DFT results

We ran r²SCAN+rVV10 on the AsH₃ adsorption complex on clean Cu(111) (adsorbed without dissociation, 1.14/nm²) and found that its shortest bond from adsorbate As to surface Cu is 2.36 Å and its largest change in As-H bond length on adsorption is -0.007 Å.